formula, symmetry, theory, remark, E_f [eV per atom], experimental value
orthorhombic C₈H₆Cl₂N₂, Pca2₁, rev-vdW-DF2, doubtful: it includes the strain energy of another functional's geometry, -0.1, -
monoclinic FeZrMgGe₂, C2/m, DFT-PBEsol, -, -0.4, -
orthorhombic C₂H₆I₅SeTa, Cmc2₁, DFT (LDA), doubtful: it includes the strain energy of another functional's geometry, -0.4, -
hexagonal Al₄SiC₄, P6₃mc, BLYP, doubtful: it includes the strain energy of another functional's geometry, -0.3, -
tetragonal GeSc₂Te₄, I-4, DFT-HSE06, -, -0.8, -
ZrSe2O6, P-3m1, SCAN+rVV10, doubtful: it includes the strain energy of another functional's geometry, -1.9, "ZrSe2O6 (phase not stated): formation enthalpy = -1609.5 kJ/mol, or -1.8535 eV/atom (298.15 K, HF solution calorimetry)"
orthorhombic NbHf₃O₈, Cmmm, SevenNet-0 (machine-learned potential), -, -3.2, -
tetragonal SnCoLaN, P4/nmm, DFT-r2SCAN, -, -0.6, -
orthorhombic Ag₂Co₅Ir, Amm2, DFT-PBEsol, -, 0.3, -
BaSrSc4O8, P-31m, WC, doubtful: it includes the strain energy of another functional's geometry, -3.2, -
NbWMoS6, Cm, optB88-vdW, doubtful: it includes the strain energy of another functional's geometry, -1.2, -
tetragonal InScB₂N₄, P4/mmm, WC, doubtful: it includes the strain energy of another functional's geometry, 0.3, -
tetragonal BiIn₄As₂Sb, P-4m2, MACE-MPA-0 (machine-learned potential), -, -0.1, -
trigonal molybdenum(IV) selenide, P-3m1, AM05, doubtful: it includes the strain energy of another functional's geometry, -0.4, "MoSe2 (P63/mmc): formation enthalpy = -234.4 kJ/mol (298 K, fluorine combustion calorimetry)"
LuCo3CuC, P6/mmm, DFT-PBEsol, -, -0.3, -
Cu7Ge, Fm-3m, rMS-RPBEl, -, 0.0, -
monoclinic Zn₂RbCl₅, C2, r²SCAN+D3(BJ), doubtful: it includes the strain energy of another functional's geometry, -1.6, -
orthorhombic SnCd₂GeAs₄, Aem2, DFT-r2SCAN, -, -0.1, -
orthorhombic PdFePt₂, Imm2, DFT-PBEsol, -, 0.0, -
tetragonal Tl₄RhLaSi₂, P4/mmm, PET-MAD-S 1.6 (machine-learned potential), doubtful: it relaxed to a cell whose proportions differ from the given one's by over 8%, -0.1, -
tetragonal Co₅Ni₂Pt₂Ru, P4mm, DFT-PBEsol, -, 0.2, -
monoclinic Ag₂B₂S₂TeSe, C2, DFT-r2SCAN, -, -0.2, -
Rb2TlBr3, Immm, RPA@r²SCAN, doubtful: it includes the strain energy of another functional's geometry, -1.7, -
orthorhombic manganese ditelluride, Pnnm, PET-OMat-S (machine-learned potential), -, -0.2, "MnTe2 (Pa-3): formation enthalpy = -30 kcal/mol, or -0.434 eV/atom (298 K)"
ZnAlAsSe, R3m, BEEF-vdW, -, -0.6, -
ZrMo2C2, Immm, DFT-r2SCAN, -, -0.4, -
LiSr2CuO4, P4/mmm, N12, -, -1.8, -
La4PdPtAl2, Pmm2, PET-OMat-S (machine-learned potential), -, -0.7, -
TiV2Cr, Fm-3m, RPA@r²SCAN, -, 0.0, -
trigonal ZnHg₂SeTe₂, P3m1, PBEsol+D3(BJ), -, -0.2, -
Ga2SeS, R3m, r²SCAN+D3(BJ), -, -0.7, -
tetragonal CuRh, I4₁/amd, DFT (LDA), doubtful: it includes the strain energy of another functional's geometry, 0.1, -